We ran r2SCANh on Sm$_{4}$Lu$_{2}$O$_{9}$ [C2/m, no. 12] and found that its mean atomic volume is 14.3 Å³ per atom.